First-principles data

formula, case, functional, remark, ⁷¹Ga quadrupole coupling C_Q (eQV_zz/h) [MHz]
amorphous In-Ga-Zn oxide (In:Ga:Zn = 3:2:1), "Ga atom (bonded to 4 O; 3.11 Å from the defect) at interstitial H (charge +1; as a hydroxyl; nearest metals Ga at 2.5 Å, In at 2.7 Å, Zn at 2.8 Å, Ga at 3.1 Å and In at 3.1 Å)", HSE06 on r2SCAN geometries, such values missed their lab check; a learned potential made the glass; includes a lasting rearrangement of the glass, 20.4